Simulation summary

Within DFT-HSE06, hexacelsian (BaAl<sub>2</sub>Si<sub>2</sub>O<sub>8</sub>) (P-3, #147) is found to have a calculated minimum direct band gap of 6.92 eV.